Simulation summary

Ba7InSb2O2 (I4/mmm) by r2SCAN+rVV10 → Ba–O nearest-neighbor distance 2.66 Å, Ba–Sb nearest-neighbor distance 3.49 Å, Ba–In nearest-neighbor distance 3.76 Å
TiNbC (R$\bar{3}$m) by DFT-r2SCAN → Ti–C nearest-neighbor distance 2.10 Å, Nb–C nearest-neighbor distance 2.19 Å